Calculated properties

HSE06 gives Cs₃TaO₄ in #62 a mean atomic volume of 26 Å3/atom. r2SCAN+rVV10 predicts that ScInTe₃ in #160 has a mean atomic volume of 31 Å3/atom.